Computed values

When CaYPt2 in P4/mmm (-0.75% uniaxial strain along [001]) is calculated with MS0, the V/N is 21.1 Å3/atom.

When MgC2 in C2/m is calculated with DD-r2SCANH, the computed minimum direct band gap is 5.734 eV.

When NaBa4CuC2O10 in I-42m (at 12 GPa) is calculated with r2SCAN+rVV10, the computed minimum direct band gap is 2.298 eV.

When Au2B in Pnnm is calculated with HISS (remark: without LO-TO splitting), the highest Γ-point phonon frequency is 551 cm-1.

When LaNaS2 in R3m is calculated with DFT-PBEsol, the enthalpy of formation is -1.80 eV per atom.

When Ag3HF2 in P-3m1 is calculated with PET-MAD-S 1.6 (machine-learned potential), the Hill-averaged shear modulus GH is 8.00 GPa, the E_VRH is 23.22 GPa, the elastic constant C11 is 79.92 GPa, the elastic constant C12 is 64.14 GPa, the elastic constant C13 is 83.88 GPa and the elastic constant C33 is 159.0 GPa.

When In2Ga4P3As3 in P3m1 is calculated with DFT-r2SCAN, the V/N is 23.3 Å3/atom.

We ran OFR2 on CoCu2Al in Pmmm and found that its DOS within ~0.2 eV of EF is 0.531 states/eV per atom and its average vF is 3.296 10⁵ m/s.

When L12 CrPd3 in Pm-3m is calculated with OFR2, the enthalpy of formation is -0.10 eV per atom.

We ran LAK on NbMoVCrC2 in P4mm and found that its computed band gap is 0.00 eV.

We ran revTPSS on Mg2Hg2SSeTe2 in Cmm2 and found that its directional harmonic mean hole mass ⟨1/mh*⟩⁻¹ is 0.199 m0.

We ran SOGGA on Hg3CdSeTe3 in Pmm2 and found that its lowest zone-center optical phonon frequency (negative if imaginary) is 18.21 cm-1.

We ran DFT-r2SCAN on Cu2CdSiSSe3 in Cm (+0.8% uniaxial strain along [100]) (remark: without LO-TO splitting) and found that its highest Γ-point phonon frequency is 458 cm-1.

We ran DFT-HSE06 on Nb3Zn in Pm-3n and found that its V/N is 16.9 Å3/atom.

We ran PET-OMat-S+D3(BJ) (machine-learned potential) on Mg3MnSe2Te2 in R3m (remark: not the ground state) and found that its elastic constant C44 is 9.32 GPa, its polycrystalline Poisson's ratio ν (Hill average) is 0.381, its polycrystalline longitudinal elastic wave velocity vl is 3.853 km/s, its transverse acoustic velocity vT in polycrystalline form is 1.689 km/s and its elastic-constant Debye temperature TD is 185.4 K.

We ran DFT-r2SCAN on CdZnHg2STe3 in Amm2 (remark: without LO-TO splitting) and found that its highest Γ-point phonon frequency is 228 cm-1.

When wolframite-type NiMoO4 (under biaxial strain of +1% in the (010) plane) is calculated with DFT-r2SCAN (remark: not the ground state), the lowest zone-center optical phonon frequency (negative if imaginary) is 102.4 cm-1.

When HfZrS2Te2 in P-3m1 (under biaxial strain of +0.5% in the (0001) plane) is calculated with r2SCAN+rVV10, the lowest zone-center optical phonon frequency (negative if imaginary) is 25.26 cm-1.

When GaAlAs2 in P3m1 (+1.5% biaxial strain in the (0001) plane, other dimensions held) is calculated with DFT-r2SCAN, the strain energy is 5.650 meV/atom and the direction-averaged in-plane stress σip (positive for tension) is 2.627 GPa.

When cubic perovskite BaFeO3 (under biaxial strain of +2.4% in the (111) plane) is calculated with DFT-PBEsol (remark: without LO-TO splitting), the highest Γ-point phonon frequency is 434 cm-1.

We ran DFT (LDA) on HfScAu8Zn2 in P-1 and found that its computed band gap is 0.00 eV.

We ran DFT-HSE06 on Pb4PBiO in I4mm and found that its enthalpy of formation is -0.09 eV per atom.

When MgZnSn2As4 in I-4 is calculated with MS1, the V/N is 26.7 Å3/atom.

We ran PET-OMat-S (machine-learned potential) on Sn3STe2 in Cm and found that its Hill-averaged shear modulus GH is 15.42 GPa, its E_VRH is 39.35 GPa, its polycrystalline Poisson's ratio ν (Hill average) is 0.276, its polycrystalline longitudinal elastic wave velocity vl is 2.921 km/s, its transverse acoustic velocity vT in polycrystalline form is 1.625 km/s and its elastic-constant Debye temperature TD is 172.4 K.

We ran rSCAN on TiAg2 in Cmmm and found that its DOS within ~0.2 eV of EF is 0.656 states/eV per atom, its DOS spin polarization near EF is 23.24 % and its maximum site-projected spin moment is 1.278 μB.

When TiNiGe in P-62m is calculated with DFT-PBEsol, the V/N is 13.5 Å3/atom.

When InGa2 in R-3m is calculated with MACE-MPA-0 (machine-learned potential) (remark: doubtful: it relaxed to a cell whose proportions differ from the given one's by over 8%), the V/N is 23.7 Å3/atom.

When Li6S2Se in I4/mmm (under biaxial strain of -0.75% in the (001) plane) is calculated with PET-OMAD-S+D3(BJ) (machine-learned potential), the strain energy is 0.505 meV/atom and the direction-averaged in-plane stress σip (positive for tension) is -0.738 GPa.

We ran DFT-PBEsol on HfZr2SiC4 in P3m1 (under biaxial strain of -0.75% in the (11-20) plane) and found that its lowest zone-center optical phonon frequency (negative if imaginary) is 42.42 cm-1.

When In2Ga2N3As in Pmm2 (under biaxial strain of +1.2% in the (010) plane) is calculated with HSE03, the V/N is 16.1 Å3/atom.

When beta-Ga2Se3 in Cc is calculated with DFT-HSE06, the enthalpy of formation is -0.70 eV per atom. When Ga2Se3 (cubic, F-43m) is measured, the formation enthalpy is -408.8 kJ/mol (298 K).

We ran WC on Li2InBS4 in I-4 and found that its lowest zone-center optical phonon frequency (negative if imaginary) is 105.3 cm-1.